* hydroxylated α-cristobalite SiO2(101) (single silanols, 4.9 OH/nm²), band of the O-H stretch of hydrogen-bonded OH bonded to Hf and Si (one mode per cell) at the reacting site before the step O-HfCl3* + Me2NNH2 → O-HfCl2(NHNMe2)* + HCl (earlier: HfCl4 binds at O-H and loses Cl as HCl), 1.6 nm² cell: rev-vdW-DF2 mean bond distance of the stretching bonds 0.990 Å